Crystal, Symmetry, System, Method, Remark, Result, measured
Ge4Si(1 0 0) surface, "C2/m, No. 12", 5.8-Å-thick slab passivated with hydrogen, DFT (PBE), -, z_max − z_min of the non-H nuclei in the slab 4.654 Å; closest contact distance among atoms other than hydrogen 2.359 Å, -
AlTi2Si3, "Amm2, No. 38", -, DFT (PBEsol), -, heat of formation -0.63 eV atom⁻¹, -
GaIn2P2As(0 1 0) surface, "Imm2, No. 44", 12.2 Å thick, DFT (PBE), -, E_vac − E_CBM 3.90 eV, -
HfTa2ZrN2, "P4mm, No. 99", -, DFT (PBEsol), -, lattice parameter a 3.087 Å; lattice parameter c 9.005 Å, -
BiSbSeTe2, -, "neutral Sb-site vacancy (VSb) in a sheet, supercell of 35 atoms", DFT (PBE), -, thickness between the outermost atoms 7.167 Å; mean radial shift ⟨Δr⟩ of the defect's first neighbours (negative if inward) 0.061 Å; maximum host-atom displacement Δr_max 0.107 Å, -
pyrite-type HAlO2(0 0 1) surface, -, 11.9 Å thick, DFT (PBEsol), -, theoretical lowest direct band-gap energy E_dir 4.300 eV, -
ScCsBr3, "Pm-3m, No. 221", -, DFT (PBEsol), -, bulk modulus B_0 32 GPa, -
GeSi3C3Sn, "P3m1, No. 156", "neutral C-site vacancy (VC) (next to 1 Si), supercell of 32 atoms", DFT (PBEsol), -, electronic DOS in a window of about ±0.4 eV centered on the Fermi energy 0.193 states/eV per atom, -
SnPtS2Se2, Pm, "sheet, 2 layers", PBE+D3(BJ), -, theoretical energy gap 0.81 eV, -
InSbTe3, -, sheet, PBE0@PBE, doubtful, ionisation energy 5.66 eV, -
Sr2TiSnO6, Fm-3m, -, MACE-MPA-0 (machine-learned potential), -, heat of formation -2.82 eV atom⁻¹, -
TiZrSi4(1 1 0) surface, "F222, No. 22", 8.5 Å thick, WC, -, theoretical energy gap 0.00 eV, -
BiSnSbTe4, "R3m, No. 160", "sheet, layer count 1", rev-vdW-DF2, -, ionisation energy 5.17 eV, -
Mo2Nb3Ta, "P-3m1, No. 164", -, DFT (PBEsol), -, electronic DOS in a window of about ±0.4 eV centered on the Fermi energy 0.857 states/eV per atom; mixing enthalpy with respect to Pm-3m TaNb and Pm-3m NbMo 8.223 meV atom⁻¹, -
CoPt, C2/m, -, DFT (PBEsol), -, magnetization M 1.10 μB/atom, "CoPt (tetragonal, P4/mmm): saturation moment per atom = 1.18 μB"
SnGe, "Fmmm, No. 69", -, DFT (PBE), -, average volume per atom 24.1 Å³ per atom, -
PbAu2, "Fd-3m, No. 227", "Bi incorporated on the Pb sublattice (BiPb), site fraction 1/8", r2SCAN meta-GGA, doubtful, substitution energy 0.04 eV, -
FeNi(10-10) surface, "R-3m, No. 166", 5.0 Å thick, MACE-MPA-0 (machine-learned potential), -, E_surf 2.23 J/m2, -
KO3Br, "R3m, No. 160", "neutral O-site vacancy (VO), pure-element reservoirs, 45-atom supercell", MACE-MPA-0 (machine-learned potential), -, formation energy 1.00 eV, -
NiCoFe2, "P4/mmm, No. 123", -, PET-OMat-S (machine-learned potential), without LO-TO splitting, maximum zone-center phonon frequency (no LO-TO splitting) 253 cm^-1, -
Li6AsPO8, "Pm, No. 6", -, PBE+D3(BJ), doubtful: it includes the strain energy of another functional's geometry, heat of formation -2.20 eV atom⁻¹, -
Ti2NiCoO6, "R3, No. 146", "neutral Ti-site vacancy (VTi) (site 2 of 2), supercell of 40 atoms", DFT (PBEsol), not the ground state, total spin magnetic moment of the cell 20 μ_B; highest spin moment of any atom 2.560 μ_B, -
TiAl, -, "(110) film, about 10 Å thick ({100} on the underlying cubic axes)", DFT (PBE), -, electronic DOS in a window of about ±0.2 eV centered on the Fermi energy 0.907 states/eV per atom, -
TiHf2C3, "I4/mmm, No. 139", -, SevenNet-0 (machine-learned potential), -, bulk modulus B_0 262 GPa, -